Computed values

According to HISS+SOC, orthorhombic Ti2WMoS2Se6 (No. 25) (+2% (010) biaxial strain) has a theoretical E_g of 0.00 eV.
At the DFT (PBEsol) level, orthorhombic HfTaTi2N4 (No. 47) shows an average DOS within approximately ±0.2 eV of the Fermi level of 0.396 states/eV per atom, a Hill-averaged shear modulus G_H of 179.2 GPa, a Young's modulus E in the Hill approximation of 449.6 GPa, a Hill-averaged Poisson ratio of 0.255, a polycrystalline longitudinal sound velocity of 7.233 km s⁻¹ and a polycrystalline transverse sound velocity of 4.149 km s⁻¹.